At the DFT-r2SCAN level, an O atom (bonded to 2 In and 1 Zn; to 2 In and 2 Zn without the defect; 2.70 Å from the defect) at interstitial H (charge +1; as a hydroxyl; nearest metals Zn at 2.5 Å, In at 2.6 Å, Ga at 3.0 Å, In at 3.0 Å and In at 3.2 Å) in InGaZnO4 with an amorphous structure (remark: such values missed their lab check; a learned potential made the glass; includes a lasting rearrangement of the glass) shows a NQCC C_Q for ¹⁷O of 4.12 MHz and a quadrupolar asymmetry parameter η_Q of 0.60. At the DFT-r2SCAN level, an O atom (bonded to 1 In, 1 Ga and 2 Zn; 3.50 Å from the defect) at an O vacancy (charge +2; the missing O was bonded to 2 In, 1 Ga and 1 Zn; nearest metals In at 2.0 Å, Zn at 2.2 Å, Ga at 2.3 Å, In at 2.7 Å and Zn at 3.3 Å) in amorphous InGaZnO_x (In/Ga/Zn molar ratio 1/3/6) (remark: such values missed their lab check; a learned potential made the glass; includes a lasting rearrangement of the glass) shows a NQCC C_Q for ¹⁷O of -2.97 MHz and a quadrupolar asymmetry parameter η_Q of 0.64.